## subsurface interstitial N under the Rh(100) surface, the most weakly bound atom of an adsorbed layer of 10.4 N atoms/nm² (6 per cell), with the others left on the surface, most stable site 2.15 to 4.3 Å deep
rev-vdW-DF2 results
remark: this method missed its lab check on pure metals; reference state: metastable, as a structure with two adatoms bonded lies lower
energy relative to adsorbed N: 0.34 eV

## m-HfO₂(1̄11), clean before modification, with 6.9 O nm⁻² converted to 2 Br each, 1.31 nm² supercell
r²SCAN+rVV10 results
remark: a rebuilt layer, which a real surface needn't reach
q_Br from Bader charge analysis, averaged over added Br with 1 Hf in the first coordination shell: -0.55 e
d(Br-Hf), mean for added Br bonded to 1 Hf: 2.482 Å